crystal; symmetry; system; functional; remark; result
orthorhombic barium copper oxide (BaCu2O3); Cmmm; biaxial ε∥ = -1%, (001) plane; vdW-DF-C09; -; density of states within about 0.2 eV of the Fermi level 0.293 states/eV per atom
Rh2RuAl4; R3m; +2% biaxial strain in the (0001) plane; MVS; doubtful: the average over energy may be far from the value at the Fermi level itself, and can even change the other way; density of states within about 0.2 eV of the Fermi level 0.659 states/eV per atom
rhombohedral ordered Ge1.5Si1.5C2; R3m; at 1 GPa; DFT (LDA); -; density of states within about 0.2 eV of the Fermi level 0.209 states/eV per atom
trigonal AgCoCu2Al6 intermetallic; P3m1; -; DFT-PBEsol; -; density of states within about 0.2 eV of the Fermi level 0.204 states/eV per atom
hexagonal AsAuO2Zr4; P-6m2; -; DFT (LDA); -; density of states within about 0.2 eV of the Fermi level 0.416 states/eV per atom
tetragonal iron palladium antimonide (FePdSb); P4/nmm; -; r2SCAN+SOC; -; "density of states within about 0.2 eV of the Fermi level 0.626 states/eV per atom; largest spin moment on one atom 2.968 μB; largest orbital moment on one atom, in size 0.049 μB"
Rh2CoAs; I4/mmm; -; DFT-PBEsol; -; "density of states within about 0.2 eV of the Fermi level 0.620 states/eV per atom; mean Fermi velocity 3.551 10⁵ m/s; spin polarisation near the Fermi level -13.41 %; largest spin moment on one atom 1.566 μB; magnetocrystalline anisotropy (positive for an easy axis) 0.042 meV/atom; magnetocrystalline anisotropy per volume (positive for an easy axis) 0.515 MJ/m³"
tetragonal scandium iron zinc germanide (Sc2FeZn4Ge2); I4/mmm; with the lattice vectors of Sc2FeAl4Ge2; GAM; -; "density of states within about 0.2 eV of the Fermi level 0.596 states/eV per atom; spin polarisation near the Fermi level -40.62 %; largest spin moment on one atom 2.604 μB"